Simulation summary

Task: estimate the r2SCAN+rVV10 result for pyridine adsorbed on AlN(10-10), with one OH on each top Al and one H on each top N (1.08 intact molecules per nm²) (remark: the surface is metastable, as it has a lower form).
Answer: shortest O-H···N hydrogen bond length, from surface H to acceptor N 1.83 Å